Simulation summary

Crystal; Functional; Shortest distance to an Pt atom at the bottom of the step [Å]; Bader net atomic charge at the bottom of the step [e]; Magnitude of the Hirshfeld spin moment at the step's foot [Bohr magnetons]
isolated Cr adatom at the A-type step (square microfacet) of Pt(111); PBEsol; 2.46; 0.98; 3.09